First-principles data

According to HSE06 + Boltzmann transport with a constant mean free path, tetragonal LuB$_{4}$ (P4/mbm) (r2SCAN structure) (remark: the same calculation in r2SCAN missed its lab check; so anisotropic that a polycrystal's value can lie far from the mean) has an apparent carrier concentration from the magnitude of the mean Hall coefficient at 295 K of 1.24 ×10²² cm⁻³ and a Hall mobility at 295 K normalized to a 1 nm mean free path of 1.69 cm² V⁻¹ s⁻¹.